First-principles data

According to r2SCAN+U, ZnCo2F6 in P-31m, no. 162 has a first-order pressure coefficient of the electronic gap of 28.1 meV/GPa, a calculated hydrostatic deformation potential of the gap (dE_g/dlnV) of -3.02 eV, a calculated volume deformation potential of the minimum direct band gap of -3.02 eV, a volume dependence of the magnetic moment, ∂ln m/∂ln V of 0.00 and a bulk modulus B of 107 GPa. According to r2SCAN+rVV10, Pb2SiSe4 in P21/c has a first-order pressure coefficient of the electronic gap of -184 meV/GPa, a calculated hydrostatic deformation potential of the gap (dE_g/dlnV) of 3.72 eV, a calculated volume deformation potential of the minimum direct band gap of 4.04 eV and a bulk modulus B of 20.2 GPa. According to DFT (r2SCAN), TlPt2S3 in P-3m1, no. 164 has a first-order pressure coefficient of the electronic gap of -139 meV/GPa, a calculated hydrostatic deformation potential of the gap (dE_g/dlnV) of 3.40 eV, a calculated volume deformation potential of the minimum direct band gap of 3.27 eV and a bulk modulus B of 24.5 GPa. At the DFT (r2SCAN) level, La2(CN2)3 in C2/m, no. 12 shows a first-order pressure coefficient of the electronic gap of 8.6 meV/GPa, a calculated hydrostatic deformation potential of the gap (dE_g/dlnV) of -0.68 eV, a calculated volume deformation potential of the minimum direct band gap of -0.85 eV and a bulk modulus B of 79.9 GPa. According to DFT (r2SCAN), SrSi(AsO4)2 in C2/m, no. 12 has a first-order pressure coefficient of the electronic gap of 39.7 meV/GPa, a calculated hydrostatic deformation potential of the gap (dE_g/dlnV) of -2.79 eV, a calculated volume deformation potential of the minimum direct band gap of -1.38 eV and a bulk modulus B of 70.3 GPa. At the DFT (r2SCAN) level, Sr2InGaS5 in Cmc21, no. 36 shows a first-order pressure coefficient of the electronic gap of -12.8 meV/GPa, a calculated hydrostatic deformation potential of the gap (dE_g/dlnV) of 0.62 eV, a calculated volume deformation potential of the minimum direct band gap of 0.33 eV and a bulk modulus B of 48.6 GPa. According to DFT (r2SCAN), double perovskite Ca2ScOsO6 has a first-order pressure coefficient of the electronic gap of -4.9 meV/GPa, a calculated hydrostatic deformation potential of the gap (dE_g/dlnV) of 0.84 eV, a calculated volume deformation potential of the minimum direct band gap of 0.84 eV, a volume dependence of the magnetic moment, ∂ln m/∂ln V of 0.11 and a bulk modulus B of 172 GPa. According to DFT (r2SCAN), Pd2MoO6 in P42/mnm, no. 136 has a first-order pressure coefficient of the electronic gap of -12.5 meV/GPa, a calculated hydrostatic deformation potential of the gap (dE_g/dlnV) of 2.41 eV, a calculated volume deformation potential of the minimum direct band gap of 3.40 eV, a volume dependence of the magnetic moment, ∂ln m/∂ln V of 3.64 and a bulk modulus B of 193 GPa.